Computed values

* R8 silicon: WC energy difference ΔE relative to the diamond-type (A4) structure 121.8 meV/atom